{"formula": "Si", "sg": "Fd-3m", "case": "primary knock-on silicon atom, T = 0 K, 144 atoms, CN = 4 (Si), initial velocity along [0.84 -0.49 -1], 15° off the PKA→bonded neighbor vector, impact parameter b = 0.6 Å to Si 2.3 Å ahead", "xc": "r2SCAN molecular dynamics", "remark": "not checked against measurements; may be too low, as the damage wasn't relaxed", "threshold displacement energy for any permanent damage [eV]": 13.7, "E_d (Frenkel defect, not necessarily of the primary knock-on atom) [eV]": 13.7}
{"formula": "SiC", "sg": "P6_3mc", "case": "primary knock-on silicon atom, 4H polytype, PKA on one of the inequivalent sites with 4 C nearest neighbors, 192-atom supercell at 0 K, recoil along [0 1 -1 0.21], 68° from the direction to a bonded neighbor, impact parameter 1.7 Å with the Si atom 2.6 Å ahead", "xc": "r2SCAN molecular dynamics", "remark": "not checked against measurements", "threshold displacement energy for any permanent damage [eV]": 23.7, "E_d (Frenkel defect, not necessarily of the primary knock-on atom) [eV]": 23.7}